Simulation summary

Q: What does PBEsol+DMFT give for Hf2Mo3Cr [R-3m]?
A: The largest long-lived d-shell local moment in the paramagnetic state is 0.234 μB, the largest equal-time local magnetic moment of any d shell is 2.064 μB and the quasiparticle mass renormalization is 1.141.

Q: What does PBEsol+DMFT give for delta-Ni2Al3 [P-3m1]?
A: The largest long-lived d-shell local moment in the paramagnetic state is 0.006 μB, the largest equal-time local magnetic moment of any d shell is 0.939 μB and the quasiparticle mass renormalization is 1.100.

Task: estimate the PBEsol+DMFT result for CoSnSi [F-43m].
Answer: largest long-lived d-shell local moment in the paramagnetic state 0.085 μB, largest equal-time local magnetic moment of any d shell 1.310 μB and quasiparticle mass renormalization 1.176

Q: What does PBEsol+DMFT give for Fe3Pt6Mn2Ni [C2/m] (remark: not the ground state)?
A: The largest long-lived d-shell local moment in the paramagnetic state is 3.781 μB and the largest equal-time local magnetic moment of any d shell is 3.912 μB.

Q: What does PBEsol+DMFT give for CrGa4 [Im-3m]?
A: The largest long-lived d-shell local moment in the paramagnetic state is 0.095 μB, the largest equal-time local magnetic moment of any d shell is 1.929 μB and the quasiparticle mass renormalization is 1.191.

Task: estimate the PBEsol+DMFT result for YPd2AgGa2 [P-3m1].
Answer: largest long-lived d-shell local moment in the paramagnetic state 0.018 μB, largest equal-time local magnetic moment of any d shell 0.731 μB and quasiparticle mass renormalization 1.008

Q: What does PBEsol+DMFT give for half-Heusler ZrCoBi?
A: The largest long-lived d-shell local moment in the paramagnetic state is 0.000 μB and the largest equal-time local magnetic moment of any d shell is 1.352 μB.

Task: estimate the PBEsol+DMFT result for VAl [Cmmm].
Answer: largest long-lived d-shell local moment in the paramagnetic state 0.278 μB, largest equal-time local magnetic moment of any d shell 1.881 μB and quasiparticle mass renormalization 1.325

Q: What does PBEsol+DMFT give for HfTiAg2 [P4mm]?
A: The largest long-lived d-shell local moment in the paramagnetic state is 0.142 μB, the largest equal-time local magnetic moment of any d shell is 1.667 μB and the quasiparticle mass renormalization is 1.096.

Q: What does PBEsol+DMFT give for rock salt titanium(III) nitride (+1.2% shear strain between [001] and [110])?
A: The largest long-lived d-shell local moment in the paramagnetic state is 0.100 μB, the largest equal-time local magnetic moment of any d shell is 1.427 μB and the quasiparticle mass renormalization is 1.188.

Q: What does PBEsol+DMFT give for BaNi2Ga2 [C2/m]?
A: The largest long-lived d-shell local moment in the paramagnetic state is 0.065 μB, the largest equal-time local magnetic moment of any d shell is 0.964 μB and the quasiparticle mass renormalization is 1.193.

Q: What does PBEsol+DMFT give for HfRhNiZn [I-4m2]?
A: The largest long-lived d-shell local moment in the paramagnetic state is 0.031 μB, the largest equal-time local magnetic moment of any d shell is 1.158 μB and the quasiparticle mass renormalization is 1.087.

Task: estimate the PBEsol+DMFT result for Li3RhO4 [Cmmm] (remark: not the ground state).
Answer: largest long-lived d-shell local moment in the paramagnetic state 1.103 μB and largest equal-time local magnetic moment of any d shell 1.706 μB

Q: What does PBEsol+DMFT give for Fe8SbAs3 [I4mm]?
A: The largest long-lived d-shell local moment in the paramagnetic state is 2.510 μB and the largest equal-time local magnetic moment of any d shell is 2.735 μB.

Task: estimate the PBEsol+DMFT result for ReFePd [P3m1] (on the lattice of ReFeNi).
Answer: largest long-lived d-shell local moment in the paramagnetic state 0.574 μB, largest equal-time local magnetic moment of any d shell 1.928 μB and quasiparticle mass renormalization 1.512

Q: What does PBEsol+DMFT give for LaNi2SbAs [Cmcm]?
A: The largest long-lived d-shell local moment in the paramagnetic state is 0.033 μB, the largest equal-time local magnetic moment of any d shell is 0.948 μB and the quasiparticle mass renormalization is 1.167.

Task: estimate the PBEsol+DMFT result for Ti2MoVN4 [P3m1] (on the lattice of Cr2MoVN4).
Answer: largest long-lived d-shell local moment in the paramagnetic state 0.305 μB, largest equal-time local magnetic moment of any d shell 1.771 μB and quasiparticle mass renormalization 1.243

Q: What does PBEsol+DMFT give for Sc2NiZn [Fm-3m]?
A: The largest long-lived d-shell local moment in the paramagnetic state is 0.075 μB, the largest equal-time local magnetic moment of any d shell is 1.024 μB and the quasiparticle mass renormalization is 1.104.

Task: estimate the PBEsol+DMFT result for A15 V3Ge [Pm-3n] (-1.2% uniaxial strain along [110]).
Answer: largest long-lived d-shell local moment in the paramagnetic state 0.294 μB, largest equal-time local magnetic moment of any d shell 1.889 μB and quasiparticle mass renormalization 1.321

Task: estimate the PBEsol+DMFT result for Fe2Co3Sn [P-3m1].
Answer: largest long-lived d-shell local moment in the paramagnetic state 2.608 μB and largest equal-time local magnetic moment of any d shell 2.798 μB

Task: estimate the PBEsol+DMFT result for HfMoTe4 [P2].
Answer: largest long-lived d-shell local moment in the paramagnetic state 0.380 μB, largest equal-time local magnetic moment of any d shell 1.848 μB and quasiparticle mass renormalization 1.171

Task: estimate the PBEsol+DMFT result for HfMn2O6 [P-31m] (remark: not the ground state).
Answer: largest long-lived d-shell local moment in the paramagnetic state 2.926 μB and largest equal-time local magnetic moment of any d shell 3.126 μB

Task: estimate the PBEsol+DMFT result for NiAu2In4 [R-3m].
Answer: largest long-lived d-shell local moment in the paramagnetic state 0.054 μB, largest equal-time local magnetic moment of any d shell 0.964 μB and quasiparticle mass renormalization 1.091

Task: estimate the PBEsol+DMFT result for Ni2SiO4 [Fd-3m] (+1.6% biaxial strain in the (110) plane, other dimensions held).
Answer: largest long-lived d-shell local moment in the paramagnetic state 1.886 μB and largest equal-time local magnetic moment of any d shell 1.916 μB